[r²SCAN+rVV10 with HSE06 band edges] Fm-3m Au(100) on Ima2 Sr2In2O5(100) (remark: this method failed a lab check: a barrier's change between two metals on one substrate): ΦBn = 1.86 eV, ΦBp = 0.44 eV
[r²SCAN+rVV10] Ni (111)/B-type pentoxide-structured Ta₂O₅ (110) interface (remark: this method failed a lab check: a work of adhesion's change between two substrates): work of separation (WoS) = 1.41 J/m², adhesion energy Wad (capped at twice the metal's surface energy) = 1.41 J/m², Young's contact angle = 115 deg
[r²SCAN+rVV10] rhombohedral CuRhO₂ (011̄2) deposited on cubic Si (100): work of interfacial separation = 2.54 J/m², minimum interfacial distance = 1.71 Å, interfacial dipole = -0.17 eV
[r²SCAN+rVV10] R-3m Bi(0001) on F-43m ZnS(100) (remark: this method failed a lab check: work of separation): work of interfacial separation = 0.41 J/m²
[r2SCAN] ZrB₁₂ deposited on Ge (111): interfacial energy σ = 1.56 J/m²
[r²SCAN+rVV10 with HSE06 band edges] P63/m Sr3GaN3(0001) on R-3m Cs2O(0001): valence-band edge of Sr₃GaN₃ above that of Cs₂O = -1.02 eV, conduction-band edge of Sr₃GaN₃ above that of Cs₂O = -1.87 eV
[r2SCAN] Zr6FeAl2 on AlN(000-1): interfacial energy σ = 1.68 J/m²
[r²SCAN+rVV10 with HSE06 band edges] Au (110)/ML MoSSe (S side down) (remark: this method failed a lab check: a barrier's change between two contacts, against spectra): ΦBn = 0.358 eV, ΦBp = 1.589 eV
[HSE06] cubic GaP (110)/tetragonal AlInP₂ (112) [zincblende (110)] heterostructure, coincidence cell 2 (remark: not checked against measurements): valence-band edge of GaP above that of AlInP₂ = 0.09 eV, conduction-band edge of GaP above that of AlInP₂ = 0.12 eV
[r2SCAN] Sn substituting for Si at the TiSi(001)/Si(111) interface, 0.49×10¹⁴ per cm² (remark: an idealized interface; this method failed its lab check): change in electron barrier height upon doping = -0.01 eV
[r²SCAN+rVV10 with HSE06 band edges] I-42m Ag2BaGeS4(001) on I4/mmm Ba2ZrO4(001): valence-band edge of Ag₂BaGeS₄ above that of Ba₂ZrO₄ = 0.94 eV, conduction-band edge of Ag₂BaGeS₄ above that of Ba₂ZrO₄ = -2.04 eV
[dielectric-dependent PBE0] amorphous Ti₀.₉Sc₀.₁O₁.₉₅ on a Ge substrate (remark: a learned potential made the glass; this method failed its lab check): calculated insulator band gap = 4.768 eV
[r²SCAN+rVV10] trigonal Co₂AlSi₂ (0001) deposited on rock-salt CdO (100): minimum interfacial distance = 1.75 Å, interfacial dipole = 1.57 eV
[r²SCAN+rVV10] rutile IrO₂ (100) deposited on orthorhombic Pt₂Ge₃ (100): work of interfacial separation = 2.60 J/m², minimum interfacial distance = 1.81 Å, work function difference (IrO₂ minus Pt₂Ge₃) = 1.26 eV
[r²SCAN+rVV10 with HSE06 band edges] P63/mmc TaS2(0001) on R-3m LaCuO2(01-12) (remark: this method failed a lab check: a barrier's change between two metals on one substrate): ΦBn = 2.93 eV, ΦBp = 0.88 eV
[r²SCAN with HSE06 band edges] IrSn deposited on ZnTe (110) (remark: this method failed its lab check): ΦBn = 1.23 eV, ΦBp = 0.73 eV
[r²SCAN+rVV10 with HSE06 band edges] chalcopyrite ZnSnSb₂ (100)/cubic GaSb (100) heterostructure, coincidence cell 2 (remark: not checked against measurements): valence-band edge of ZnSnSb₂ above that of GaSb = 0.08 eV, conduction-band edge of ZnSnSb₂ above that of GaSb = -0.17 eV
[r²SCAN+rVV10] tetragonal TiAlN₂ (001) [rock salt (100)] deposited on orthorhombic OsP₂ (101): minimum interfacial distance = 2.56 Å, interfacial dipole = -3.43 eV
[r²SCAN+rVV10] anti-Ruddlesden-Popper Ca₄P₂O (110) deposited on cubic TiCoSb (110): work of interfacial separation = 1.24 J/m², minimum interfacial distance = 2.42 Å, interfacial dipole = -2.59 eV
[a dielectric-dependent hybrid + SOC] interface of β-In₀.₅Al₁.₅O₃ with β-Ga₁.₅Al₀.₅O₃ (substrate: β-Ga₂O₃(001)): conduction-band edge of β-Ga1.5Al0.5O3 above that of β-In0.5Al1.5O3 = -0.394 eV, calculated band gap Eg of β-In0.5Al1.5O3 = 6.107 eV, calculated band gap Eg of β-Ga1.5Al0.5O3 = 5.391 eV
[r²SCAN+rVV10] fcc Pt (100) deposited on orthorhombic MgTe₂O₅ (110) (remark: this method failed a lab check: work of separation): work of interfacial separation = 0.99 J/m²
[r²SCAN with HSE06 band edges] Re deposited on AlP (001) (remark: this method failed a lab check: a barrier's change between two contacts on one III–V crystal; this method failed a lab check: a barrier's change between two nitrides or other such compounds on Si or Ge): ΦBn = 0.59 eV, ΦBp = 1.66 eV
[r²SCAN+rVV10] cubic LuPd (110) deposited on orthorhombic Sc₂Te₃ (001): minimum interfacial distance = 2.90 Å, interfacial dipole = -0.99 eV
[r²SCAN+rVV10 with HSE06 band edges] R-3m Ca2AsI(10-11) on I-42d ZnSnP2(110): valence-band edge of Ca₂AsI above that of ZnSnP₂ = -0.16 eV, conduction-band edge of Ca₂AsI above that of ZnSnP₂ = 0.23 eV